PBEsol predicts that Eu4GeSTe4 (I4mm) has an average volume per atom of 30 Å³ per atom.
EAM (force field) gives Ni₂AgCu₅ (Pmm2) (under uniaxial strain of -1% in the [100] direction) an average volume per atom of 12 Å³ per atom.